Simulation summary

- orthorhombic Ca₂CuCoN₂ (Pmmm): DFT-r2SCAN separation of the two highest valence bands in the VBM spin channel 0.03 eV
- monoclinic CsBiBeS₃ (P2₁/m): DFT-HSE06 computed band gap Eg 2.6 eV